Simulation summary

Compound, System, Functional, Remark, Heaped or upright minus flat-lying energy difference [eV]
monolayer MoTe2 with an adsorbed Bi_3 cluster, unreacted with the surface, PBEsol, the same calculation in r2SCAN+rVV10 missed its lab check, 1.04